First-principles data

Compound & System & Method & Remark & Result \\
\hline
AB-type thermal ALD of Rh on Rh(111) (A = Rh(C2H4)2Cp, B = CH3CH2OH) & doses: 10 Pa for 2 s then 100 Pa for 10 s, with 5 s purges & a mean-field microkinetic model on RPBE//rev-vdW-DF2 (worse than guessing on published processes) & this model missed its lab check; the model has no sink for the precursor's carbon, so any that stays limits growth; no growth of Rh; that may be false, as this functional puts deposition too far uphill & net GPC (Rh, 100 °C) 0.00 atoms/nm²; net GPC (Rh, 200 °C) 0.00 atoms/nm²; net GPC (Rh, 300 °C) 0.00 atoms/nm²; net GPC (Rh, 400 °C) 0.00 atoms/nm² \\
thermal ALD of RhSi on Si-terminated MnP-type RhSi(011) (axes b < a < c) from Rh(Me-amd)(CO)2, then SiH3Cl & doses: 10 Pa for 2 s then 100 Pa for 10 s, with 5 s purges, Me-amd: N,N'-dimethylacetamidinate & a mean-field microkinetic model on optB88-vdW//rev-vdW-DF2 (worse than guessing on published processes) & this model missed its lab check; growth from the precursor alone may be false; the precursor already loosens a ligand as it lands; the model has no sink for the precursor's carbon, so any that stays limits growth; some by-products' volatility is assumed; no growth of RhSi, with solid Si3N4 favoured; that may be false, as this functional puts deposition too far uphill; not yet steady & net GPC (Rh, 100 °C) 0.021 atoms/nm²; net GPC (Si, 100 °C) 0.028 atoms/nm² \\